Relaxed structures from a DFT study of Cr on Ti's site in TiO2 (P42/mnm)

They can include metastable forms and reference structures, such as a clean host or a free molecule. Learned potentials proposed many of the starting structures, and made any amorphous part.

A periodic cell (CrO96Ti47, charge -1, net moment 3 μB), relaxed in HSE06:
144
Lattice="0 9.1924 8.8595 9.1924 0 -8.8595 0 9.1924 -8.8595" pbc="T T T"
O 7.781 7.792 -14.763
O 8.298 5.481 -13.282
O 8.297 10.083 -13.288
Ti 6.929 11.466 -13.295
O 7.787 7.787 -11.811
Ti 9.15 9.133 -11.812
Ti 4.641 9.253 -11.809
O 5.999 10.593 -11.821
O 7.782 12.379 -11.817
O 8.287 14.698 -10.37
O 8.294 5.487 -10.337
Ti 6.902 6.805 -10.34
O 5.486 8.3 -10.335
O 3.706 10.09 -10.34
O 8.3 10.083 -10.337
Ti 6.944 11.561 -10.326
O 5.493 12.902 -10.34
O 7.787 3.189 -8.862
O 5.998 5.995 -8.861
O 3.188 7.785 -8.863
O 7.789 7.786 -8.857
Ti 4.642 9.134 -8.858
Ti 9.139 9.187 -8.856
O 1.406 10.588 -8.862
O 6.002 10.597 -8.857
O 3.197 12.377 -8.859
O 7.777 12.377 -8.859
Cr 9.189 13.787 -8.859
O 6.001 15.19 -8.86
O 7.786 16.973 -8.859
O 8.299 0.891 -7.387
Ti 6.855 2.262 -7.392
O 5.486 3.7 -7.383
O 3.7 5.483 -7.383
O 8.294 5.487 -7.383
Ti 2.231 6.829 -7.388
Ti 6.957 6.854 -7.377
O 0.886 8.295 -7.379
O 5.482 8.297 -7.385
O 3.7 10.083 -7.379
O 8.299 10.081 -7.383
Ti 2.345 11.491 -7.375
Ti 6.85 11.466 -7.404
O 5.488 12.896 -7.378
Ti 6.928 16.082 -7.388
O 8.283 14.695 -7.349
O 6.001 1.404 -5.908
O 3.192 3.189 -5.9
O 7.786 3.187 -5.907
Ti 4.647 4.602 -5.908
Ti 9.159 4.58 -5.863
O 1.407 6.002 -5.903
O 5.998 5.997 -5.909
O 3.192 7.786 -5.899
O 7.784 7.783 -5.911
Ti 0.005 9.141 -5.907
Ti 4.535 9.148 -5.91
O 1.405 10.592 -5.908
O 6.002 10.596 -5.904
O 3.191 12.38 -5.911
O 7.784 12.379 -5.899
Ti 4.615 13.765 -5.902
Ti 9.116 13.769 -5.932
O 5.991 15.193 -5.901
O 3.703 0.896 -4.43
Ti 2.316 2.349 -4.427
O 0.898 3.701 -4.42
O 5.49 3.706 -4.431
O 3.703 5.489 -4.431
O 8.304 5.487 -4.439
Ti 2.327 6.858 -4.422
Ti 6.88 6.975 -4.437
O 0.886 8.295 -4.431
O 5.494 8.299 -4.434
O 3.696 10.082 -4.43
O 8.298 10.084 -4.43
Ti 6.896 11.441 -4.449
Ti 2.247 11.455 -4.436
O 0.892 12.887 -4.438
O 5.482 12.892 -4.432
O 3.701 14.679 -4.43
Ti 2.343 16.09 -4.408
Ti 6.808 16.103 -4.426
O 5.487 17.484 -4.425
O 3.191 3.187 -2.951
Ti 0.019 4.631 -2.988
Ti 4.665 4.634 -2.951
O 1.405 6 -2.954
O 5.993 6.003 -2.959
O 3.189 7.784 -2.953
O 7.782 7.792 -2.959
O 1.404 10.591 -2.96
O 5.998 10.598 -2.955
O 3.193 12.382 -2.96
Ti 4.534 13.716 -2.953
O 1.406 15.193 -2.96
O 6.002 15.194 -2.951
O 3.187 16.976 -2.956
Ti 4.589 9.246 -2.918
O 7.785 12.379 -2.948
Ti 0.026 13.848 -2.922
Ti 2.354 2.299 -1.479
O 0.9 3.702 -1.469
O 3.706 5.49 -1.474
Ti 2.317 6.946 -1.464
Ti 6.953 6.902 -1.475
O 0.891 8.298 -1.477
O 5.489 8.306 -1.478
O 3.702 10.082 -1.481
O 8.302 10.086 -1.474
Ti 2.21 11.494 -1.467
Ti 6.921 11.549 -1.493
O 0.897 12.88 -1.511
O 5.485 12.892 -1.476
O 3.701 14.676 -1.477
Ti 2.308 16.13 -1.455
O 0.892 17.493 -1.48
Ti 0.017 0.073 0.001
Ti 0.056 4.537 0.001
Ti 4.599 4.658 -0.002
O 1.403 6 0.002
O 3.188 7.786 -0.006
Ti 4.614 9.174 0.002
O 1.397 10.604 0
O 5.999 10.597 0.005
O 3.181 12.388 0
Ti 4.562 13.801 -0.002
O 1.409 15.199 0
O 0.896 3.695 1.468
O 3.701 5.487 1.473
Ti 2.25 6.851 1.494
O 0.891 8.298 1.477
O 5.483 8.299 1.476
O 3.702 10.08 1.48
Ti 2.257 11.562 1.469
O 0.901 12.885 1.511
O 1.405 5.998 2.946
Ti 4.533 9.207 2.921
O 3.188 7.786 2.955
Ti 0.063 9.22 2.95
O 1.402 10.591 2.959
O 0.894 8.302 4.43
Ti 0.05 9.224 5.906
O 1.404 10.593 5.91

A periodic cell (CrO96Ti47, net moment 2 μB), relaxed in HSE06:
144
Lattice="0 9.1924 8.8595 9.1924 0 -8.8595 0 9.1924 -8.8595" pbc="T T T"
O 7.785 7.789 -14.765
O 8.306 5.489 -13.29
Ti 6.86 6.937 -13.279
O 5.492 8.302 -13.287
O 8.301 10.09 -13.285
Ti 6.963 11.482 -13.294
O 7.788 7.788 -11.813
Ti 4.648 9.255 -11.804
O 5.997 10.598 -11.813
O 7.786 12.386 -11.813
O 8.301 5.492 -10.339
Ti 6.937 6.861 -10.347
O 5.489 8.306 -10.335
O 3.694 10.081 -10.34
O 8.303 10.087 -10.335
Ti 6.889 11.558 -10.33
O 5.487 12.895 -10.341
O 8.301 14.691 -10.342
O 7.791 3.188 -8.867
Ti 4.581 4.671 -8.868
O 6.003 6.002 -8.864
O 3.186 7.794 -8.865
O 7.789 7.786 -8.861
Ti 4.601 9.134 -8.867
O 5.998 10.602 -8.859
O 7.786 12.39 -8.865
Ti 9.18 9.268 -8.846
O 7.787 16.981 -8.849
O 8.299 0.891 -7.39
Ti 6.842 2.242 -7.384
O 5.489 3.7 -7.377
O 3.703 5.488 -7.386
O 8.297 5.485 -7.383
Ti 2.245 6.844 -7.38
Ti 6.916 6.941 -7.407
O 0.894 8.297 -7.378
O 5.489 8.296 -7.391
O 3.7 10.086 -7.378
O 8.296 10.086 -7.388
Ti 6.844 11.438 -7.385
Ti 2.334 11.51 -7.375
O 5.487 12.896 -7.379
O 8.296 14.682 -7.375
Ti 6.941 16.107 -7.359
O 6.003 1.404 -5.907
O 3.187 3.187 -5.908
O 7.791 3.193 -5.9
Ti 4.603 4.516 -5.91
Ti 9.142 4.612 -5.917
O 1.41 5.998 -5.907
O 6.002 6.006 -5.903
O 3.198 7.786 -5.901
O 7.788 7.788 -5.917
Ti 0.075 9.179 -5.92
Ti 4.547 9.215 -5.899
O 1.404 10.6 -5.903
O 6.004 10.593 -5.911
O 3.187 12.383 -5.909
O 7.793 12.378 -5.901
Ti 4.67 13.773 -5.898
Ti 9.133 13.793 -5.899
O 6.002 15.196 -5.902
Ti 6.812 6.845 -4.469
O 5.483 3.703 -4.43
O 3.702 5.487 -4.425
O 8.299 5.499 -4.428
Ti 2.365 6.888 -4.435
O 0.895 8.304 -4.431
O 5.498 8.301 -4.424
O 3.711 10.084 -4.431
O 8.297 10.073 -4.415
Ti 2.261 11.54 -4.427
Ti 6.978 11.459 -4.423
O 0.896 12.899 -4.428
O 5.487 12.9 -4.431
O 3.704 14.684 -4.427
Ti 2.355 16.086 -4.419
O 3.179 3.18 -2.953
Ti 4.505 4.505 -2.953
Ti 0.061 4.648 -2.962
O 1.405 5.998 -2.953
O 6.03 6.031 -2.953
O 3.193 7.786 -2.952
O 7.851 7.851 -2.953
Cr 9.093 9.093 -2.953
Ti 0.01 9.202 -2.953
Ti 4.646 9.226 -2.961
O 1.407 10.6 -2.953
O 6 10.597 -2.953
O 3.191 12.384 -2.953
O 7.783 12.38 -2.954
Ti 4.595 13.788 -2.953
O 1.404 15.192 -2.953
O 6.004 15.197 -2.953
O 3.187 16.975 -2.953
Ti 0.034 13.84 -2.945
Ti 2.241 2.207 -1.475
O 0.889 3.695 -1.476
O 3.703 5.483 -1.477
Ti 2.29 6.964 -1.472
O 0.897 8.301 -1.481
O 5.499 8.3 -1.478
O 3.707 10.089 -1.478
O 8.301 10.075 -1.496
Ti 2.347 11.454 -1.479
Ti 6.893 11.548 -1.488
O 0.892 12.903 -1.475
O 5.492 12.896 -1.48
O 3.708 14.68 -1.475
Ti 2.267 16.171 -1.483
O 0.881 17.49 -1.491
Ti 6.845 6.813 -1.437
O 1.401 1.4 0.001
O 3.187 3.187 0.001
Ti 0.005 4.539 0.002
Ti 4.515 4.602 0.004
O 1.404 6.003 0.001
O 6.006 6.002 -0.003
O 3.193 7.791 -0.006
Ti 4.612 9.142 0.01
Ti 9.121 9.216 -0.029
O 1.407 10.597 -0.003
O 6.003 10.594 0.002
O 3.19 12.38 0.002
Ti 0.024 13.74 -0.008
O 1.4 15.196 0.004
O 0.89 3.703 1.475
O 3.7 5.49 1.471
Ti 2.242 6.842 1.478
O 0.891 8.299 1.483
O 5.485 8.297 1.477
O 3.703 10.083 1.478
Ti 2.318 11.526 1.469
O 0.893 12.893 1.471
O 1.401 6.003 2.951
O 3.188 7.791 2.96
Ti 0.023 9.121 2.982
Ti 4.539 9.197 2.951
O 1.399 10.594 2.953
O 0.882 8.301 4.449
O 3.695 10.081 4.43
Ti 2.207 11.434 4.428
O 0.888 12.887 4.433
O 1.38 10.572 5.906

A periodic cell (CrO96Ti47, charge +2), relaxed in HSE06:
144
Lattice="0 9.1924 8.8595 9.1924 0 -8.8595 0 9.1924 -8.8595" pbc="T T T"
O 7.787 7.783 -14.775
Ti 6.975 6.895 -13.285
O 5.5 8.318 -13.29
O 8.296 10.085 -13.275
O 7.798 7.794 -11.815
Ti 4.674 9.224 -11.802
O 6.019 10.613 -11.754
O 7.734 12.315 -11.614
O 8.3 5.487 -10.334
Ti 6.842 6.859 -10.332
O 5.49 8.305 -10.338
O 3.699 10.089 -10.336
O 8.199 10.174 -10.336
Cr 7.189 11.462 -10.335
O 5.485 12.881 -10.336
O 8.317 14.687 -10.336
O 7.736 12.315 -9.057
O 7.776 3.193 -8.859
Ti 9.158 4.66 -8.858
O 6.002 6.009 -8.86
O 7.792 7.798 -8.859
Ti 4.609 9.289 -8.869
O 6.017 10.616 -8.919
Ti 4.639 13.69 -8.879
O 7.793 16.982 -8.853
O 3.21 7.813 -8.847
O 8.293 0.907 -7.388
Ti 6.89 2.358 -7.444
O 5.496 3.706 -7.384
O 3.716 5.491 -7.379
O 8.295 5.48 -7.371
Ti 6.877 6.974 -7.39
O 0.897 8.31 -7.381
O 5.501 8.318 -7.381
O 3.717 10.099 -7.381
O 8.294 10.084 -7.396
Ti 2.279 11.563 -7.388
O 5.51 12.87 -7.395
O 8.294 14.664 -7.41
Ti 6.933 16.114 -7.387
Ti 2.254 6.967 -7.326
Ti 6.779 11.349 -7.316
O 5.989 1.388 -5.908
O 3.182 3.188 -5.919
O 7.768 3.17 -5.875
Ti 9.105 4.531 -5.887
Ti 4.658 4.66 -5.925
O 1.416 6.001 -5.922
O 5.997 6 -5.903
O 3.192 7.782 -5.9
O 7.785 7.789 -5.897
Ti 4.52 9.158 -5.895
Ti 0.007 9.308 -5.946
Ti 9.186 9.3 -5.866
O 1.392 10.599 -5.904
O 5.989 10.58 -5.905
O 3.18 12.386 -5.894
O 7.77 12.36 -5.938
Ti 9.131 13.696 -5.926
Ti 4.658 13.854 -5.892
O 5.999 15.189 -5.911
Ti 6.781 2.155 -4.497
O 0.902 8.288 -4.453
O 3.716 0.906 -4.433
Ti 2.368 2.284 -4.425
O 5.511 3.677 -4.419
O 3.707 5.473 -4.435
O 8.293 5.472 -4.403
Ti 2.319 6.742 -4.422
Ti 6.931 6.93 -4.426
O 5.482 8.3 -4.427
O 3.693 10.08 -4.429
O 8.294 10.1 -4.424
Ti 2.339 11.54 -4.43
Ti 6.886 11.553 -4.369
O 0.868 12.891 -4.4
O 5.496 12.898 -4.43
O 3.717 14.684 -4.433
O 8.295 14.675 -4.445
Ti 0.109 9.061 -3.055
O 3.19 3.192 -2.96
Ti 0.047 4.578 -2.956
O 1.404 5.992 -2.956
O 3.188 7.774 -2.954
O 7.794 7.79 -2.961
Ti 4.596 9.165 -2.953
O 5.996 10.606 -2.961
O 3.187 12.389 -2.96
O 7.776 12.385 -2.954
Ti 4.55 13.826 -2.967
O 6.004 15.195 -2.952
O 3.21 17.005 -2.965
Ti 4.641 4.497 -2.937
O 6.002 5.994 -2.949
Ti 9.151 9.191 -2.922
O 1.379 10.593 -2.933
Ti 0.167 13.95 -2.946
O 1.437 15.233 -2.946
Ti 2.226 2.258 -1.475
O 0.882 3.703 -1.48
O 3.706 5.48 -1.477
Ti 6.823 6.83 -1.478
Ti 2.424 6.871 -1.476
O 0.863 8.318 -1.477
O 5.486 8.299 -1.479
O 3.698 10.082 -1.474
O 8.293 10.075 -1.477
Ti 2.235 11.439 -1.478
Ti 6.798 11.531 -1.477
O 0.912 12.927 -1.477
O 5.48 12.891 -1.475
O 3.708 14.706 -1.477
Ti 2.431 16.244 -1.477
O 0.908 17.509 -1.476
O 1.397 1.413 0.002
O 3.185 3.196 0.006
O 1.402 5.994 0.002
O 6.001 5.994 -0.006
O 3.187 7.775 0
Ti 4.562 9.199 0.001
Ti 9.148 9.184 -0.029
O 1.377 10.593 -0.02
O 5.996 10.606 0.008
O 3.187 12.39 0.008
Ti 4.533 13.803 0.011
Ti 0.155 13.961 -0.007
O 1.436 15.234 -0.007
Ti 0.107 9.06 0.101
O 0.868 12.889 1.446
O 0.88 3.702 1.493
O 3.706 5.475 1.482
Ti 2.317 6.745 1.469
O 0.901 8.287 1.499
O 5.483 8.298 1.476
O 3.693 10.078 1.472
Ti 2.333 11.522 1.486
O 3.194 7.779 2.947
Ti 4.57 9.109 2.945
O 1.395 10.597 2.949
O 1.413 6.003 2.968
Ti 2.251 6.97 4.373
O 0.897 8.309 4.427
O 0.877 12.894 4.419
O 1.401 10.6 5.904

A periodic cell (CrO96Ti47, charge +1, net moment 1 μB), relaxed in HSE06:
144
Lattice="0 9.1924 8.8595 9.1924 0 -8.8595 0 9.1924 -8.8595" pbc="T T T"
O 7.786 7.79 -14.771
Ti 9.189 9.307 -14.812
Ti 6.962 6.903 -13.282
O 5.5 8.318 -13.278
O 8.313 10.078 -13.276
Ti 6.858 11.443 -13.27
O 7.802 7.798 -11.813
Ti 4.621 9.162 -11.798
O 6.032 10.626 -11.747
O 7.766 12.353 -11.712
O 8.302 5.493 -10.334
Ti 6.859 6.845 -10.336
O 5.491 8.305 -10.338
O 3.699 10.09 -10.336
O 8.21 10.164 -10.337
Cr 7.111 11.345 -10.339
O 5.474 12.9 -10.337
O 8.303 14.696 -10.336
O 7.765 12.355 -8.962
O 7.779 3.196 -8.856
Ti 9.179 4.659 -8.851
O 6.004 6.011 -8.862
O 3.193 7.798 -8.87
O 7.798 7.802 -8.861
Ti 4.56 9.233 -8.875
O 6.029 10.628 -8.927
Ti 4.646 13.706 -8.884
Ti 9.19 13.844 -8.875
O 8.292 0.906 -7.389
Ti 6.836 2.305 -7.396
O 5.491 3.705 -7.383
O 3.712 5.487 -7.385
O 8.3 5.491 -7.379
Ti 2.222 6.911 -7.367
Ti 6.89 6.968 -7.395
O 0.889 8.308 -7.388
O 5.501 8.318 -7.393
O 3.716 10.1 -7.394
O 8.313 10.079 -7.398
Ti 6.858 11.444 -7.403
Ti 2.297 11.555 -7.392
O 5.503 12.888 -7.389
O 8.287 14.67 -7.398
Ti 6.912 16.139 -7.385
O 6.01 1.41 -5.886
O 3.183 3.192 -5.914
O 7.787 3.189 -5.886
Ti 9.123 4.538 -5.899
Ti 4.65 4.668 -5.925
O 1.415 6.002 -5.918
O 5.997 6.006 -5.911
O 3.199 7.787 -5.917
O 7.786 7.792 -5.903
Ti 4.548 9.159 -5.909
Ti 9.185 9.305 -5.862
O 1.399 10.6 -5.911
O 6.01 10.604 -5.929
O 3.183 12.386 -5.9
O 7.788 12.381 -5.928
Ti 9.137 13.721 -5.916
Ti 4.65 13.861 -5.891
O 5.998 15.197 -5.903
O 0.91 8.286 -4.462
O 3.716 0.908 -4.423
Ti 2.366 2.295 -4.421
O 5.504 3.694 -4.426
O 3.71 5.484 -4.44
O 8.287 5.479 -4.419
Ti 2.355 6.787 -4.435
Ti 6.948 6.915 -4.431
O 5.488 8.307 -4.435
O 3.7 10.088 -4.437
O 8.293 10.098 -4.425
Ti 2.349 11.518 -4.44
Ti 6.835 11.5 -4.421
O 0.875 12.886 -4.414
O 5.492 12.897 -4.432
O 3.714 14.679 -4.428
O 8.299 14.686 -4.438
Ti 0.12 9.057 -3.066
O 3.192 3.196 -2.96
Ti 0.053 4.59 -2.963
O 1.41 6.001 -2.961
O 6 6.003 -2.952
O 3.192 7.784 -2.957
O 7.787 7.795 -2.961
Ti 4.631 9.186 -2.957
O 5.997 10.605 -2.964
O 3.191 12.383 -2.96
O 7.78 12.388 -2.959
Ti 4.555 13.795 -2.961
O 1.404 15.199 -2.954
O 6.006 15.199 -2.951
Ti 4.648 4.514 -2.931
Ti 9.164 9.184 -2.927
O 1.39 10.587 -2.939
Ti 0.05 13.804 -2.941
O 3.195 16.989 -2.945
Ti 2.233 2.268 -1.477
O 0.89 3.705 -1.481
O 3.706 5.491 -1.478
Ti 2.409 6.875 -1.477
Ti 6.824 6.85 -1.479
O 0.871 8.32 -1.477
O 5.488 8.305 -1.481
O 3.702 10.087 -1.475
O 8.299 10.086 -1.478
Ti 2.24 11.435 -1.478
Ti 6.903 11.578 -1.477
O 0.904 12.906 -1.479
O 5.488 12.9 -1.476
O 3.699 14.685 -1.478
Ti 2.346 16.13 -1.474
O 0.888 17.497 -1.477
O 1.4 1.412 -0.002
O 3.188 3.199 0.004
O 1.408 6.003 0.007
O 5.998 6.006 -0.003
O 3.192 7.785 0.001
O 7.785 7.798 0.006
Ti 4.574 9.236 0.003
Ti 9.164 9.18 -0.026
O 1.387 10.588 -0.016
O 5.997 10.606 0.009
O 3.19 12.385 0.006
Ti 4.55 13.785 0.005
O 1.403 15.2 -0.001
Ti 0.119 9.057 0.11
O 0.889 3.707 1.482
O 3.709 5.485 1.485
Ti 2.353 6.788 1.483
O 0.91 8.287 1.507
O 5.489 8.306 1.482
O 3.701 10.086 1.479
Ti 2.311 11.547 1.489
O 0.875 12.885 1.462
O 1.416 6.003 2.963
O 3.2 7.786 2.962
Ti 4.569 9.143 2.956
O 1.4 10.599 2.955
Ti 2.222 6.915 4.411
O 0.889 8.308 4.432
O 0.887 12.9 4.425
O 1.404 10.6 5.906

A periodic cell (CrO96Ti47, net moment 2 μB), relaxed in HSE06:
144
Lattice="0 9.1924 8.8595 9.1924 0 -8.8595 0 9.1924 -8.8595" pbc="T T T"
O 7.791 7.786 -14.774
Ti 9.166 9.222 -14.792
O 8.301 5.494 -13.286
O 8.301 10.085 -13.3
Ti 6.972 11.52 -13.257
O 7.785 7.798 -11.807
Ti 4.646 9.265 -11.8
O 6.014 10.591 -11.799
O 7.785 12.369 -11.793
O 8.299 5.492 -10.336
Ti 6.867 6.907 -10.346
O 5.486 8.296 -10.338
O 3.706 10.08 -10.338
O 8.237 10.144 -10.337
Cr 6.991 11.392 -10.337
O 5.515 12.865 -10.337
O 8.301 14.676 -10.337
O 7.787 3.193 -8.867
Ti 4.637 4.642 -8.861
Ti 9.124 4.578 -8.854
O 5.998 6.001 -8.864
O 3.191 7.788 -8.865
O 7.784 7.798 -8.862
Ti 4.536 9.176 -8.874
O 6.012 10.597 -8.881
O 3.197 12.379 -8.86
O 7.791 12.369 -8.875
Ti 4.687 13.738 -8.862
Ti 9.109 13.743 -8.874
O 6.003 15.183 -8.865
O 8.3 0.893 -7.385
Ti 6.812 2.264 -7.37
O 5.488 3.703 -7.387
O 3.706 5.487 -7.382
O 8.297 5.489 -7.39
Ti 2.221 6.858 -7.391
Ti 6.952 6.934 -7.375
O 0.891 8.3 -7.388
O 5.493 8.3 -7.382
O 3.708 10.088 -7.39
O 8.298 10.082 -7.374
Ti 6.862 11.408 -7.415
Ti 2.366 11.519 -7.382
O 5.495 12.889 -7.383
O 8.294 14.675 -7.387
Ti 6.962 16.118 -7.39
O 5.998 1.4 -5.913
O 3.194 3.191 -5.913
O 7.787 3.188 -5.9
Ti 4.58 4.62 -5.912
O 1.405 6 -5.91
O 6.002 5.999 -5.906
O 3.194 7.787 -5.9
O 7.79 7.781 -5.908
Ti 4.64 9.155 -5.91
Ti 9.186 9.241 -5.882
O 1.408 10.591 -5.905
O 6.002 10.596 -5.914
O 3.19 12.379 -5.907
O 7.79 12.385 -5.901
Ti 4.594 13.828 -5.901
O 6 15.189 -5.9
O 3.708 0.896 -4.428
O 0.895 3.706 -4.431
O 5.494 3.696 -4.432
O 3.71 5.483 -4.431
O 8.294 5.482 -4.425
Ti 6.892 6.822 -4.433
Ti 2.389 6.911 -4.435
O 0.889 8.297 -4.427
O 5.489 8.301 -4.431
O 3.7 10.085 -4.425
O 8.298 10.083 -4.43
Ti 2.284 11.429 -4.44
Ti 6.921 11.569 -4.445
O 0.89 12.89 -4.432
O 5.487 12.894 -4.428
O 3.704 14.677 -4.433
Ti 6.867 16.037 -4.425
O 5.492 17.492 -4.435
O 3.199 3.186 -2.951
Ti 4.63 4.493 -2.953
Ti 0.035 4.659 -2.965
O 6.005 5.993 -2.954
O 3.191 7.777 -2.952
O 7.787 7.786 -2.953
Ti 0.03 9.1 -2.994
Ti 4.641 9.251 -2.959
O 1.393 10.597 -2.951
O 3.189 12.383 -2.953
O 7.782 12.381 -2.955
Ti 4.533 13.734 -2.953
O 1.402 15.19 -2.951
O 6.006 15.199 -2.955
O 3.185 16.974 -2.956
O 1.407 5.996 -2.947
Ti 9.136 9.141 -2.944
O 5.997 10.595 -2.949
Ti 0.033 13.831 -2.939
Ti 2.244 2.332 -1.485
O 0.895 3.7 -1.478
O 3.717 5.474 -1.478
Ti 2.386 6.817 -1.477
Ti 6.836 6.911 -1.47
O 0.867 8.323 -1.477
O 5.49 8.294 -1.478
O 3.697 10.082 -1.478
O 8.298 10.083 -1.478
Ti 2.262 11.478 -1.467
Ti 6.895 11.504 -1.476
O 0.893 12.895 -1.478
O 5.486 12.896 -1.478
O 3.701 14.679 -1.478
Ti 2.306 16.082 -1.477
O 0.889 17.492 -1.478
Ti 0.039 0.039 -0.013
O 1.403 1.403 -0.005
O 1.412 5.998 -0.002
O 3.194 7.782 -0.008
O 7.782 7.783 0
Ti 0.079 9.146 0.039
Ti 4.532 9.172 0.01
O 1.391 10.598 -0.01
O 6 10.599 0.001
O 3.185 12.378 0
O 1.408 15.197 0.001
O 0.891 3.7 1.477
O 3.708 5.481 1.477
Ti 2.28 6.799 1.481
O 0.892 8.301 1.472
O 5.485 8.295 1.476
O 3.697 10.081 1.471
Ti 2.354 11.539 1.471
O 0.891 12.891 1.48
O 1.403 5.996 2.946
Ti 0.03 13.752 2.949
Ti 0.031 4.544 2.955
O 3.19 7.785 2.955
Ti 4.628 9.156 2.955
O 1.404 10.591 2.96
Ti 2.325 6.967 4.435
O 0.891 8.299 4.433
Ti 2.287 11.429 4.436
O 1.408 10.602 5.904

A periodic cell (CrO96Ti47, net moment 2 μB), relaxed in HSE06:
144
Lattice="0 9.1924 8.8595 9.1924 0 -8.8595 0 9.1924 -8.8595" pbc="T T T"
O 7.79 7.786 -14.77
Ti 9.184 9.122 -14.766
O 5.487 8.295 -13.284
O 8.295 10.084 -13.29
Ti 6.942 11.485 -13.314
O 7.79 7.789 -11.809
Ti 4.59 9.104 -11.818
Ti 9.14 9.136 -11.817
O 6.005 10.602 -11.811
O 7.788 12.384 -11.822
Ti 6.811 11.445 -10.377
O 8.297 5.491 -10.333
Ti 6.903 6.827 -10.335
O 5.479 8.297 -10.336
O 3.704 10.087 -10.332
O 8.296 10.092 -10.332
O 5.498 12.899 -10.334
O 8.301 14.674 -10.321
O 7.785 3.193 -8.86
Ti 4.557 4.634 -8.854
O 5.997 6.003 -8.861
O 3.177 7.778 -8.86
O 7.787 7.793 -8.859
Ti 4.507 9.106 -8.861
Ti 9.14 9.213 -8.853
O 6.028 10.628 -8.86
O 7.849 12.451 -8.86
Cr 9.093 13.692 -8.86
O 8.301 0.898 -7.386
Ti 6.922 2.322 -7.395
O 5.492 3.71 -7.381
O 3.693 5.486 -7.389
O 8.304 5.494 -7.381
Ti 2.22 6.825 -7.385
Ti 6.875 6.949 -7.377
O 0.886 8.291 -7.382
O 5.486 8.3 -7.388
O 3.701 10.08 -7.383
O 8.299 10.096 -7.39
Ti 2.259 11.535 -7.377
O 5.496 12.896 -7.384
O 8.297 14.672 -7.4
Ti 6.862 16.119 -7.393
Ti 6.826 11.428 -7.346
O 6.004 1.407 -5.909
O 3.184 3.198 -5.908
O 7.788 3.192 -5.908
Ti 4.672 4.603 -5.905
Ti 9.182 4.677 -5.893
O 1.401 5.998 -5.905
O 5.997 6.005 -5.91
O 3.187 7.784 -5.907
O 7.783 7.792 -5.909
Ti 4.503 9.187 -5.905
O 1.405 10.601 -5.908
O 6.005 10.602 -5.909
O 3.192 12.388 -5.912
O 7.788 12.385 -5.898
Ti 4.597 13.726 -5.901
Ti 9.107 13.803 -5.938
O 6.003 15.194 -5.907
O 3.708 0.898 -4.432
Ti 2.335 2.342 -4.432
O 0.899 3.706 -4.425
O 5.492 3.708 -4.436
O 3.705 5.495 -4.427
O 8.301 5.497 -4.435
Ti 2.343 6.872 -4.426
Ti 6.938 6.936 -4.427
O 0.888 8.3 -4.43
O 5.493 8.305 -4.428
O 3.697 10.084 -4.435
O 8.301 10.09 -4.425
Ti 2.247 11.445 -4.428
Ti 6.948 11.476 -4.409
O 0.889 12.893 -4.424
O 5.483 12.894 -4.43
O 3.701 14.681 -4.43
O 8.296 14.679 -4.436
Ti 6.847 16.04 -4.432
Ti 2.335 16.076 -4.438
O 3.195 3.188 -2.952
Ti 0.075 4.586 -2.97
O 1.406 6.004 -2.952
O 6.006 5.998 -2.955
O 3.19 7.785 -2.955
O 7.792 7.781 -2.952
O 1.404 10.601 -2.953
O 6.003 10.6 -2.952
O 3.188 12.387 -2.951
O 7.788 12.384 -2.953
Ti 4.532 13.728 -2.954
O 1.402 15.19 -2.956
O 6.005 15.195 -2.953
O 3.187 16.976 -2.953
Ti 4.656 4.658 -2.946
Ti 4.671 9.18 -2.949
Ti 0.014 13.708 -2.924
Ti 2.37 2.302 -1.477
O 0.897 3.712 -1.479
O 3.712 5.494 -1.477
Ti 6.986 6.876 -1.463
Ti 2.29 6.955 -1.481
O 0.895 8.303 -1.479
O 5.49 8.309 -1.478
O 3.7 10.086 -1.475
O 8.307 10.09 -1.477
Ti 2.295 11.431 -1.461
Ti 6.881 11.551 -1.471
O 0.879 12.894 -1.459
O 5.49 12.897 -1.479
O 3.692 14.675 -1.475
Ti 2.2 16.042 -1.479
O 0.888 17.485 -1.476
Ti 0.006 0.068 -0.001
O 1.404 1.405 0
O 3.193 3.194 0
Ti 0.042 4.64 -0.003
Ti 4.594 4.643 -0.003
O 1.405 6.006 -0.001
O 6.001 6.004 -0.001
O 3.189 7.79 -0.001
O 7.784 7.788 0
Ti 4.626 9.224 -0.004
O 1.406 10.6 0
O 6.001 10.603 -0.001
O 3.19 12.384 0
O 1.377 15.172 0
O 0.896 3.706 1.472
O 3.706 5.496 1.473
Ti 2.336 6.914 1.474
O 0.896 8.308 1.478
O 5.491 8.301 1.473
O 3.709 10.088 1.478
Ti 2.262 11.569 1.467
O 0.881 12.898 1.459
Ti 4.584 9.274 2.944
O 1.407 6.003 2.952
O 3.19 7.786 2.954
Ti 0.087 9.205 2.952
O 1.401 10.603 2.954
O 0.897 8.304 4.426
Ti 0.051 9.249 5.913
O 1.408 10.594 5.907
